Simulation summary

| compound | space group | case | functional | result |
|---|---|---|---|---|
| monoclinic HfO2 | P21/c | La on Hf's site next to W on Hf's site, charge -1, spin 1, about C1 symmetry, nucleus: Hf with 7 O at 2.05 to 2.26 Å, 3.4 Å from the atom with the most spin | HSE06 | site spin magnetisation (Voronoi-cell integration) 0.004 electrons; d-orbital spin population in the atom's PAW sphere 0.003 electrons |
| 4H-SiC | P63mc | Sc on Si's site next to Si on C's site, 4H polytype, charge 0, spin 1/2, on the quasi-cubic site of C and the quasi-cubic site of Si, about C3v symmetry, nucleus: C with 4 Si at 1.87 to 1.90 Å, 3.22 Å from the atom with the most spin, mean of 3 alike | r²SCAN on HSE06 geometries | site spin magnetisation (Voronoi-cell integration) 0.034 electrons |